DFT results

formula; theory; remark; result
aluminum-doped 4H-SiC with a doping concentration of 10^17.8 cm⁻³, grown at 1875 °C, an anion share of 1 and a hydrogen pressure of 10^−3.5 bar; our DFT code (r2SCAN); hydrogen from H2 or its compound with the anion, whichever gives it the lower chemical potential; "log10 of the p-type carrier density in 1/cm³ 17.31; thermal ionisation energy of the acceptor 0.160 eV; log10(compensating charge concentration [cm^-3]) 12.31; supersaturation Δμ -1.76 eV"
Li-doped CuGaSe2 (10^17.2 cm⁻³) grown at 600 °C with an anion share of 1 and a Cu share of 1; VASP (PBEsol with hybrid band edges); -; "log10 of the p-type carrier density in 1/cm³ 17.69; log10(compensating charge concentration [cm^-3]) 19.79; supersaturation Δμ -0.794 eV"
MoSe2:Nb ([Nb] = 10^19.7 cm⁻³, growth temperature 1100 °C, anion share 0.7); our DFT code (r2SCAN); -; "log10 of the p-type carrier density in 1/cm³ 19.48; thermal ionisation energy of the acceptor 0.0840 eV; log₁₀ of the solubility C_sol in cm⁻³ 21.01; supersaturation Δμ -0.768 eV"
MoS2:Nb ([Nb] = 10^20.67 cm⁻³, growth temperature 1100 °C, anion share 0.85); VASP (PBEsol with hybrid band edges); -; "log10 of the p-type carrier density in 1/cm³ 20.67; supersaturation Δμ 0.103 eV"
BP, doped with 10^19.45 cm⁻³ Be, grown at 1100 °C with anion share 0.4; VASP (PBEsol with hybrid band edges); -; "log10 of the p-type carrier density in 1/cm³ 19.45; log₁₀ of the solubility C_sol in cm⁻³ 19.02; supersaturation Δμ 0.248 eV"
thallium-doped SnS with a dopant concentration of 10^20.42 cm⁻³, annealed at 275 °C after growth at 700 °C, an anion share of 1 and a hydrogen partial pressure of 10^−2.5 bar; VASP (PBEsol with hybrid band edges); hydrogen from H2 or its compound with the anion, whichever gives it the lower chemical potential; "log10 of the p-type carrier density in 1/cm³ 20.42; log10(compensating charge concentration [cm^-3]) 16.93; supersaturation Δμ -0.150 eV"
GaSb:Si ([Si] = 10^20.38 cm⁻³, growth temperature 520 °C, anion share 0.5); our DFT code (r2SCAN); -; "log10 of the p-type carrier density in 1/cm³ 20.32; supersaturation Δμ 0.235 eV"
ZnTe:Cu ([Cu] = 10^18.02 cm⁻³, growth temperature 550 °C, anion share 1); VASP (PBEsol with hybrid band edges); -; "log10 of the p-type carrier density in 1/cm³ 17.51; thermal ionisation energy of the acceptor 0.109 eV; log10(compensating charge concentration [cm^-3]) 15.08; supersaturation Δμ -0.212 eV"
Zn-doped CuInSe2 (10^18 cm⁻³) grown at 600 °C with an anion share of 0.4 and a Cu share of 0.8; our DFT code (r2SCAN); -; "log10 of the p-type carrier density in 1/cm³ 20.35; thermal ionisation energy of the acceptor 0.0386 eV; supersaturation Δμ -0.569 eV"
WS2, doped with 10^20.4 cm⁻³ Nb, grown at 1000 °C with anion share 0.85; HSE06 defect energies with mass action; -; "log10 of the p-type carrier density in 1/cm³ 20.40; supersaturation Δμ -0.139 eV"
InP:Be ([Be] = 10^16.5 cm⁻³, growth temperature 1000 °C, anion share 0.7); our DFT code (r2SCAN); -; "log10 of the p-type carrier density in 1/cm³ 16.49; thermal ionisation energy of the acceptor 0.0331 eV; log10(compensating charge concentration [cm^-3]) 13.67; supersaturation Δμ -0.608 eV"
SnS–SnSe alloy (10% SnSe) doped with Li to 10^19.42 cm⁻³, grown at 400 °C, anion share 1 and a hydrogen partial pressure of 10^−1.5 bar, with a post-growth anneal at 400 °C; our DFT code (r2SCAN); hydrogen from H2 or its compound with the anion, whichever gives it the lower chemical potential; "log10 of the p-type carrier density in 1/cm³ 19.83; log10(compensating charge concentration [cm^-3]) 12.03; log₁₀ of the solubility C_sol in cm⁻³ 20.32; supersaturation Δμ -0.237 eV"
CuI:S ([S] = 10^15.1 cm⁻³, growth temperature 200 °C, anion share 0.86); VASP (PBEsol with hybrid band edges); -; "log10 of the p-type carrier density in 1/cm³ 18.80; log10(compensating charge concentration [cm^-3]) 16.29; log₁₀ of the solubility C_sol in cm⁻³ 16.95; supersaturation Δμ -0.0872 eV"
MgTe with dopant densities of 10^19.9 cm⁻³ for Na and 10^17.2 cm⁻³ for Cl after growth at 650 °C with anion share 1; VASP (PBEsol); -; "log10 of the p-type carrier density in 1/cm³ 16.64; log10(compensating charge concentration [cm^-3]) 18.63; log₁₀ of the solubility C_sol in cm⁻³ 16.60; supersaturation Δμ 0.0697 eV"
Ge with 10% Si, doped with 10^20.48 cm⁻³ Ga, grown at 425 °C; VASP (PBEsol with hybrid band edges); -; "log10 of the p-type carrier density in 1/cm³ 20.48; thermal ionisation energy of the acceptor 0.0117 eV"
GaAs:Zn ([Zn] = 10^17 cm⁻³, growth temperature 875 °C, anion share 0.5); our DFT code (r2SCAN); -; "log10 of the p-type carrier density in 1/cm³ 16.98; log10(compensating charge concentration [cm^-3]) 12.35; log₁₀ of the solubility C_sol in cm⁻³ 20.65; supersaturation Δμ -1.50 eV"